Calculated properties

We ran r²SCAN on TlP2IO8 (space group C2/m) and found that its n-type DOS effective mass is 4.6 m0, its conduction-band effective DOS at room temperature is 2.5e+20 per cm³, its energy offset of the second conduction band from the first is 0.45 eV, its hole eff. mass is 1.7 m0, its mh* (DOS) is 3.2 m0 and its effective valence band density of states (300 K) is 1.4e+20 per cm³. When RbEuPS4 (space group P21/m) is calculated with r²SCAN+rVV10, the n-type DOS effective mass is 0.74 m0, the conduction-band effective DOS at room temperature is 1.6e+19 per cm³, the CB1–CB2 separation within the CBM spin channel is 0.34 eV, the energy of the opposite-spin conduction band minimum above the CBM is 0.01 eV, the mh* (DOS) is 16 m0 and the effective valence band density of states (300 K) is 1.6e+21 per cm³. When K4MnNp3O12 (space group Im-3m) is calculated with r²SCAN, the n-type DOS effective mass is 5.0 m0, the conduction-band effective DOS at room temperature is 2.8e+20 per cm³, the CB1–CB2 separation within the CBM spin channel is 0.00 eV, the hole eff. mass is 13 m0, the mh* (DOS) is 13 m0 and the effective valence band density of states (300 K) is 1.2e+21 per cm³. We ran r²SCAN+rVV10 on Ba2CeZnSe5 (space group Cmc21) and found that its n-type DOS effective mass is 27 m0, its conduction-band effective DOS at room temperature is 3.6e+21 per cm³, its energy offset of the second conduction band from the first is 0.00 eV, its hole eff. mass is 1.1 m0, its mh* (DOS) is 1.5 m0 and its effective valence band density of states (300 K) is 4.8e+19 per cm³. We ran r²SCAN on Sr4V2O4(Se2O5)(SeO3)4 (space group Fdd2) and found that its n-type DOS effective mass is 30 m0, its conduction-band effective DOS at room temperature is 4.1e+21 per cm³, its energy offset of the second conduction band from the first is 0.00 eV, its hole eff. mass is 7.4 m0, its mh* (DOS) is 4.7 m0 and its effective valence band density of states (300 K) is 2.5e+20 per cm³. We ran r²SCAN+rVV10 on Ba2Zn2Sb2O (space group P63/mmc) and found that its n-type DOS effective mass is 0.90 m0, its conduction-band effective DOS at room temperature is 2.1e+19 per cm³, its energy offset of the second conduction band from the first is 0.06 eV, its hole eff. mass is 0.33 m0, its mh* (DOS) is 0.58 m0 and its effective valence band density of states (300 K) is 1.1e+19 per cm³. We ran r²SCAN on Mg2TiTa2N6 (space group C2/m) and found that its n-type DOS effective mass is 0.67 m0, its conduction-band effective DOS at room temperature is 1.4e+19 per cm³, its energy offset of the second conduction band from the first is 1.23 eV, its hole eff. mass is 0.51 m0, its mh* (DOS) is 1.3 m0 and its effective valence band density of states (300 K) is 3.7e+19 per cm³. When Zn4MnO5 (space group P3m1) is calculated with r²SCAN+U, the n-type DOS effective mass is 0.23 m0, the conduction-band effective DOS at room temperature is 2.8e+18 per cm³, the CB1–CB2 separation within the CBM spin channel is 0.34 eV, the hole eff. mass is 11 m0, the mh* (DOS) is 5.1 m0 and the effective valence band density of states (300 K) is 2.9e+20 per cm³. We ran r²SCAN+rVV10 on NaLa2PaS6 (space group R3) and found that its n-type DOS effective mass is 17 m0, its conduction-band effective DOS at room temperature is 1.8e+21 per cm³, its energy offset of the second conduction band from the first is 0.19 eV, its hole eff. mass is 5.7 m0, its mh* (DOS) is 14 m0 and its effective valence band density of states (300 K) is 1.4e+21 per cm³. We ran r²SCAN on Na8SnSi6O18 (space group R-3m) and found that its n-type DOS effective mass is 0.50 m0, its conduction-band effective DOS at room temperature is 8.8e+18 per cm³, its energy offset of the second conduction band from the first is 1.43 eV, its hole eff. mass is 10 m0, its mh* (DOS) is 17 m0 and its effective valence band density of states (300 K) is 1.7e+21 per cm³. We ran r²SCAN+rVV10 on C8H15ClN4O3 (space group P-1) and found that its n-type DOS effective mass is 8.0 m0, its conduction-band effective DOS at room temperature is 5.7e+20 per cm³, its energy offset of the second conduction band from the first is 0.05 eV, its hole eff. mass is 10 m0, its mh* (DOS) is 8.2 m0 and its effective valence band density of states (300 K) is 5.9e+20 per cm³. When FrSbO(OH)4 (space group P-1) is calculated with r²SCAN, the n-type DOS effective mass is 0.44 m0, the conduction-band effective DOS at room temperature is 7.4e+18 per cm³, the energy offset of the second conduction band from the first is 2.25 eV, the hole eff. mass is 18 m0, the mh* (DOS) is 15 m0 and the effective valence band density of states (300 K) is 1.4e+21 per cm³. We ran r²SCAN on Hf2Pd2GaBi (space group I-42d) and found that its n-type DOS effective mass is 0.68 m0, its conduction-band effective DOS at room temperature is 1.4e+19 per cm³, its energy offset of the second conduction band from the first is 0.63 eV, its hole eff. mass is 0.65 m0, its mh* (DOS) is 1.8 m0 and its effective valence band density of states (300 K) is 6.1e+19 per cm³. We ran r²SCAN+rVV10 on Tl3TaSe2S2 (space group Fmm2) and found that its n-type DOS effective mass is 4.1 m0, its conduction-band effective DOS at room temperature is 2.1e+20 per cm³, its energy offset of the second conduction band from the first is 0.03 eV, its hole eff. mass is 0.65 m0, its mh* (DOS) is 0.78 m0 and its effective valence band density of states (300 K) is 1.7e+19 per cm³. When Li5V2N5 (space group C2/m) is calculated with r²SCAN, the n-type DOS effective mass is 4.6 m0, the conduction-band effective DOS at room temperature is 2.5e+20 per cm³, the energy offset of the second conduction band from the first is 0.11 eV, the hole eff. mass is 1.2 m0, the mh* (DOS) is 3.1 m0 and the effective valence band density of states (300 K) is 1.4e+20 per cm³. When orthorhombic gallium sesquiselenide is calculated with r²SCAN+rVV10, the n-type DOS effective mass is 0.17 m0, the conduction-band effective DOS at room temperature is 1.7e+18 per cm³, the energy offset of the second conduction band from the first is 1.30 eV, the hole eff. mass is 0.82 m0, the mh* (DOS) is 1.4 m0 and the effective valence band density of states (300 K) is 4.1e+19 per cm³. When Ba2HfS4 (space group I4/mmm) is calculated with r²SCAN+rVV10, the n-type DOS effective mass is 0.91 m0, the conduction-band effective DOS at room temperature is 2.2e+19 per cm³, the energy offset of the second conduction band from the first is 0.93 eV, the hole eff. mass is 1.0 m0, the mh* (DOS) is 2.2 m0 and the effective valence band density of states (300 K) is 8.3e+19 per cm³. We ran r²SCAN+rVV10 on C15H10F6S2 (space group P-1) and found that its n-type DOS effective mass is 12 m0, its conduction-band effective DOS at room temperature is 1.1e+21 per cm³, its energy offset of the second conduction band from the first is 0.05 eV, its hole eff. mass is 12 m0, its mh* (DOS) is 13 m0 and its effective valence band density of states (300 K) is 1.1e+21 per cm³. We ran r²SCAN on lammerite-beta (copper(II) orthoarsenate) and found that its n-type DOS effective mass is 4.3 m0, its conduction-band effective DOS at room temperature is 2.2e+20 per cm³, its CB1–CB2 separation within the CBM spin channel is 0.04 eV, its hole eff. mass is 6.2 m0, its mh* (DOS) is 5.2 m0 and its effective valence band density of states (300 K) is 3e+20 per cm³. When RuSiON5H12F7 (space group Pc) is calculated with r²SCAN+rVV10, the n-type DOS effective mass is 20 m0, the conduction-band effective DOS at room temperature is 2.3e+21 per cm³, the energy offset of the second conduction band from the first is 0.00 eV, the mh* (DOS) is 31 m0, the effective valence band density of states (300 K) is 4.4e+21 per cm³ and the energy separation between the two highest valence bands is 0.00 eV. When RbZrVF7 (space group Cmcm) is calculated with r²SCAN+U, the n-type DOS effective mass is 20 m0, the conduction-band effective DOS at room temperature is 2.2e+21 per cm³, the CB1–CB2 separation within the CBM spin channel is 0.01 eV, the hole eff. mass is 11 m0, the mh* (DOS) is 14 m0 and the effective valence band density of states (300 K) is 1.4e+21 per cm³. When Na2MgPuCl8 (space group P2/m) is calculated with r²SCAN+rVV10, the n-type DOS effective mass is 9.9 m0, the conduction-band effective DOS at room temperature is 7.8e+20 per cm³, the CB1–CB2 separation within the CBM spin channel is 0.05 eV, the energy of the opposite-spin conduction band minimum above the CBM is 1.11 eV, the hole eff. mass is 19 m0 and the mh* (DOS) is 10 m0. When TlAcO3 (space group P21/m) is calculated with r²SCAN, the n-type DOS effective mass is 0.43 m0, the conduction-band effective DOS at room temperature is 7e+18 per cm³, the energy offset of the second conduction band from the first is 1.68 eV, the hole eff. mass is 2.9 m0, the mh* (DOS) is 6.4 m0 and the effective valence band density of states (300 K) is 4e+20 per cm³. We ran r²SCAN+rVV10 on K5HCl4 (space group Immm) and found that its n-type DOS effective mass is 0.77 m0, its conduction-band effective DOS at room temperature is 1.7e+19 per cm³, its energy offset of the second conduction band from the first is 0.69 eV, its hole eff. mass is 5.2 m0, its mh* (DOS) is 5.4 m0 and its effective valence band density of states (300 K) is 3.2e+20 per cm³.